tetragonal Pt5Os4 (No. 139); PET-OMat-S (machine-learned potential); formation energy 0.06 eV/atom
L10 FeNi, +2.25% shear strain between [001] and [110]; LDA; net magnetic moment 1.51 μB/atom; vs experiment: unstrained Fe0.5Ni0.5 (alloy, Fm-3m): saturation moment per atom 1.56 μB (single crystal, 300 K, disordered, volume magnetization)